First-principles data

orthorhombic niobium rhodium phosphide NbRhP in Pnma, no. 62; r2SCAN+rVV10; equilibrium crystal shape (ECS) elongation 1.06; degree of flatness of the equilibrium particle shape 1.02; percentage of total facet area from the dominant form in the equilibrium morphology 36 %; Wulff-shape surface energy Σγ_hkl A_hkl/ΣA_hkl 2.221 J m⁻²; nanoparticle formation energy (size 5 nm) -0.743 eV atom⁻¹; equilibrium morphology sphericity 0.94
Sr2ZnSi2O7 in P-421m; DFT-r2SCAN; equilibrium crystal shape (ECS) elongation 1; degree of flatness of the equilibrium particle shape 1.35; percentage of total facet area from the dominant form in the equilibrium morphology 45 %; Wulff-shape surface energy Σγ_hkl A_hkl/ΣA_hkl 1.09 J m⁻²; nanoparticle formation energy (size 5 nm) -2.901 eV atom⁻¹; equilibrium morphology sphericity 0.94
monoclinic potassium calcium iridium oxide K2Ca2IrO6 in C2/m, no. 12; DFT-r2SCAN; equilibrium crystal shape (ECS) elongation 1.08; degree of flatness of the equilibrium particle shape 1.739; percentage of total facet area from the dominant form in the equilibrium morphology 38 %; Wulff-shape surface energy Σγ_hkl A_hkl/ΣA_hkl 0.60 J m⁻²; nanoparticle formation energy (size 5 nm) -1.908 eV atom⁻¹; equilibrium morphology sphericity 0.85